Computed values

1. 4H-polytype SiC(0001) with every topmost Si atom bearing one OH, ordered monolayer of the silanetriol C6H8O3Si (O-H* + R-Si(OH)3 → O-Si(OH)2R* + H2O, R = phenyl), 4.07 molecules per nm², 2 per cell: rev-vdW-DF2 (remark: on the hexagonally stacked one of this polytype's two terraces; the silanes aren't cross-linked) average number of bonds anchoring the adsorbate to the surface 1 per molecule, average distance from the adsorbate's Si to the surface O atoms it is bonded to 1.67 angstrom